Simulation summary

We ran DFT (r2SCAN) on Sr2Pb [Pnma, #62] and found that its elastic constant C44 is 14.5 GPa, its elastic constant C55 is 14.6 GPa and its elastic constant C66 is 22.7 GPa.
When C15H18INO [P-1, #2] is calculated with r2SCAN+rVV10, the electron effective mass m* is 19.00 m_e.
When Y3Ga4Ge2 [P-62m, #189] is calculated with DFT (r2SCAN), the yttrium 4d density of states at the Fermi energy per eV per yttrium atom is 0.67, the gallium 4s density of states at the Fermi energy per eV per gallium atom is 0.061, the gallium 4p density of states at the Fermi energy per eV per gallium atom is 0.17, the germanium 4s density of states at the Fermi energy per eV per germanium atom is 0.017 and the germanium 4p density of states at the Fermi energy per eV per germanium atom is 0.14.
We ran DFT (r2SCAN) on Ce2Ir2Pb [P4/mbm] and found that its mean Bader effective charge Q_B of Ce is 1.44 e, its mean Bader effective charge Q_B of Ir is -1.31 e and its mean Bader effective charge Q_B of Pb is -0.26 e.